Computed values

Fe on Al's site in α-Al2O3 [R-3c] (charge -1, spin 2, about C1 symmetry, nucleus: O with 3 Al at 1.80 to 1.91 Å and 1 Fe at 2.01 Å, 2.01 Å from the atom with the most spin) was studied in DD-PBE0 on HSE06 geometries, where its isotropic part of the ¹⁷O hyperfine tensor equals -9.22 MHz, its ¹⁷O dipolar hyperfine coupling T (A∥ = a_iso + 2T) equals -1.97 MHz, its ¹⁷O nuclear quadrupole coupling e²Qq/h equals 2.16 MHz and its net spin within the atom's Voronoi cell equals 0.043 electrons. the reaction AlF* + H* → Al* + HF* on Al/Co-terminated CoAl(110) was studied in RPBE//rev-vdW-DF2 (remark: the top lies below the separated reactants or products), where its E_act vs. separately adsorbed reactants equals 2.63 eV. An O atom (bonded to 1 In, 1 Ga and 1 Zn; 3.21 Å from the defect) (the higher in coupling of 2 such) at an O vacancy (charge +2; the missing O was bonded to 2 Ga and 1 Zn; nearest metals Ga at 2.3 Å, Zn at 2.7 Å, Ga at 3.2 Å, Ga at 3.4 Å and Zn at 3.5 Å) in a-InGaZnO (In:Ga:Zn = 1:3:2) was studied in LAK on r²SCAN geometries (remark: such values missed their lab check; a learned potential made the glass), where its ¹⁷O NMR quadrupolar coupling parameter C_Q equals 6.07 MHz. Within HSE06 on r²SCAN+rVV10 geometries, polar orthorhombic (Pca21) Hf0.5Zr0.5O2 (stress-free, one quasi-random Hf16Zr16O64 cell, uniform polarization reversal with oxygen crossing the cation planes, through Pbcm) (remark: not checked against measurements) is found to have a switching barrier E_b of 181.5 meV per formula unit. Within GGA-PBEsol, the band of the symmetric Si-C stretch of CH3 bonded to Si (one mode per cell) at the reacting site after the step SiMe3(NMe2) → SiMe3* + NMe2* on bare monoclinic HfO2(-111) (1.3 nm² cell) (remark: the product may have lower forms) is found to have a ⟨d⟩ of the stretching bonds of 1.871 Å. Within r²SCAN on r²SCAN+rVV10 geometries, a slab model of the orthorhombic Pca21 ZrO2 (010) surface (free-standing, 4 cation layers) (polar along c, each face carrying 2 H2O per 27 Å² surface cell) (remark: not checked against measurements; it may have no barrier to the lower form; only metastable) is found to have a total energy referenced to the bulk monoclinic (P21/c) crystal and isolated H2O molecules at T = 0 K of -18.9 meV per cation. RuO4 adsorbed on a full inhibitor layer of pivalic acid (bound by tBuCOOH + OH* → C5H9O2* + H2O; 2.8 per nm²), less one molecule per cell, on a-SiO2 with an OH site density of 4.1 sites/nm² (in-plane cell area 1.45 nm²) was studied in HSE06-D3(BJ)//r²SCAN+rVV10 (remark: not checked against measurements; one patch of a glass that a learned potential made; the slab has a lower form), where its molecular E_ads, negative for exothermic adsorption equals -0.60 eV. Within harmonic transition-state theory on rev-vdW-DF2, CH3CH(CH3)O* + N2H4* → CH3CH(CH3)OH* + NH2NH* on TiN(100) (N/Ti termination) (remark: this method missed its lab check on barriers; a lower minimum lies just before the saddle) is found to have a log10 of the forward rate constant in s⁻¹ at 200 °C, per site at unit coverages of 7.2, a log10 of the forward rate constant in s⁻¹ at 300 °C, per site at unit coverages of 8.4 and a log10 of the forward rate constant in s⁻¹ at 400 °C, per site at unit coverages of 9.2.